With transition-state theory on rev-vdW-DF2//r2SCAN+rVV10, we obtain for the etch step (*Si)2(*SiH)SiF + HF(g) → (*Si)2SiF2 + *SiH2 (HF breaking the Si-Si dimer bond; doped with P; P in place of a subsurface Si, two bonds from the site) on H/Si(100)-(2×1) with H-Si-Si-H dimers (1.18 nm² surface cell) (remark: r2SCAN+rVV10 missed its lab check on barriers; a state is metallic, and so sensitive to the k-mesh; for very heavy doping, and the dopant's effect is uncertain by about 0.1 eV) a log10 of the rate of crossing the barrier in s⁻¹ (from the gas at 1 Torr, per free site, 25 °C) of -13.9, a log10 of the rate of crossing the barrier in s⁻¹ (from the gas at 1 Torr, per free site, 250 °C) of -6.5, a log10 of the rate of crossing the barrier in s⁻¹ (from the gas at 1 Torr, per free site, 600 °C) of -2.5, a log10 of the rate constant of crossing the barrier in s⁻¹ (from the adsorbed state, 25 °C) of -9.8, a log10 of the rate constant of crossing the barrier in s⁻¹ (from the adsorbed state, 250 °C) of -0.3 and a log10 of the rate constant of crossing the barrier in s⁻¹ (from the adsorbed state, 600 °C) of 4.8.
Calculations on the etch step (*O)3SiF + MeOH(g) → (*O)2SiF(OCH3) + *OH (MeOH breaking the Si-O back bond) on a-SiO2 (4.1 OH/nm²) (reacting Si: initial d(Si-F) = 1.58 Å, d(Si-O) = 1.60, 1.61, 1.63 Å, 1.63 Å bond broken, 1.45 nm² supercell) with transition-state theory on r2SCAN+rVV10 (remark: this method missed its lab check on barriers; one patch of a glass that a learned potential made; one site of one small amorphous model; the reference surface relaxed to a lower form; the surface is metastable, as it has a lower form) yield a log10 of the rate of crossing the barrier in s⁻¹ (from the gas at 1 Torr, per free site, 25 °C) of -11.0, a log10 of the rate of crossing the barrier in s⁻¹ (from the gas at 1 Torr, per free site, 250 °C) of -5.8, a log10 of the rate of crossing the barrier in s⁻¹ (from the gas at 1 Torr, per free site, 600 °C) of -2.8, a log10 of the rate constant of crossing the barrier in s⁻¹ (from the adsorbed state, 25 °C) of -9.9, a log10 of the rate constant of crossing the barrier in s⁻¹ (from the adsorbed state, 250 °C) of -0.4 and a log10 of the rate constant of crossing the barrier in s⁻¹ (from the adsorbed state, 600 °C) of 4.7.